[r2SCAN meta-GGA] ZrTiAl2 (P4/mmm): Ti quadrupolar coupling constant C_Q (absolute value) = 10.8 MHz, highest nuclear quadrupole resonance frequency of titanium = 2.26 MHz, V_zz at the Al nucleus = -2.75 ×10²¹ V/m², asymmetry parameter of the electric field gradient at Al = 0.19, Al quadrupolar coupling constant C_Q (absolute value) = 9.76 MHz, highest nuclear quadrupole resonance frequency of aluminum = 2.91 MHz
[r2SCAN+U] SrAlCr2O8 (Cm): Al quadrupolar coupling constant C_Q (absolute value) = 1.22 MHz, highest nuclear quadrupole resonance frequency of aluminum = 0.365 MHz
[r2SCAN+rVV10] cesium lithium barium bromide (Cs2Li2BaBr6) (No. 12): Li quadrupolar coupling constant C_Q (absolute value) = 0.227 MHz, highest nuclear quadrupole resonance frequency of lithium = 0.114 MHz, V_zz at the Ba nucleus = -6.53 ×10²¹ V/m², asymmetry parameter of the electric field gradient at Ba = 0.27, Ba quadrupolar coupling constant C_Q (absolute value) = 37.3 MHz, highest nuclear quadrupole resonance frequency of barium = 18.9 MHz
[r2SCAN meta-GGA] barium calcium fluoride (BaCa2F7) (No. 12): Ca quadrupolar coupling constant C_Q (absolute value) = 1.60 MHz, highest nuclear quadrupole resonance frequency of calcium = 0.339 MHz
[r2SCAN+rVV10] C8H6ClNO (P21/c): N quadrupolar coupling constant C_Q (absolute value) = 2.97 MHz, highest nuclear quadrupole resonance frequency of nitrogen = 2.51 MHz, V_zz at the Cl nucleus = 34.3 ×10²¹ V/m², asymmetry parameter of the electric field gradient at Cl = 0.09, Cl quadrupolar coupling constant C_Q (absolute value) = 67.8 MHz, highest nuclear quadrupole resonance frequency of chlorine = 33.9 MHz
[r2SCAN+rVV10] ZnS2O6·6H2O (No. 2): S quadrupolar coupling constant C_Q (absolute value) = 1.08 MHz, highest nuclear quadrupole resonance frequency of sulfur = 0.548 MHz
[r2SCAN+rVV10] cesium potassium actinium chloride (CsK2AcCl6) (No. 14): K quadrupolar coupling constant C_Q (absolute value) = 1.83 MHz, highest nuclear quadrupole resonance frequency of potassium = 1.06 MHz, V_zz at the Ac nucleus = -13.4 ×10²¹ V/m², asymmetry parameter of the electric field gradient at Ac = 0.67
[r2SCAN meta-GGA] Ba2SrAu2 (P4/mbm): Sr quadrupolar coupling constant C_Q (absolute value) = 15.6 MHz, highest nuclear quadrupole resonance frequency of strontium = 2.61 MHz